gaseous Rh(Me-amd)(C2H4)⁻, doublet, anion of: (N,N'-dimethylacetamidinato)(ethylene)rhodium | ωB97X-D3(BJ) | Hirshfeld charge of the rhodium atom: 0.14 e | Hirshfeld charge on the N,N'-dimethylacetamidinato ligand: -0.57 e | Hirshfeld charge on the C2H4 ligand: -0.57 e | Hirshfeld spin on Rh: 1.00 | Hirshfeld spin population on the N,N'-dimethylacetamidinato ligand: 0.04 | Hirshfeld spin population on the ethylene ligand: -0.03
gaseous RhCl(CO)3⁺, doublet, cation of: tricarbonylchlororhodium | ωB97X-D3(BJ) | Hirshfeld charge of the rhodium atom: 0.55 e | Hirshfeld charge of the chlorine atom: -0.17 e | minimum Hirshfeld fragment charge of one carbonyl ligand: 0.18 e | max. signed Hirshfeld charge on one CO ligand: 0.22 e | Hirshfeld spin on Rh: 0.97 | Hirshfeld spin on Cl: 0.00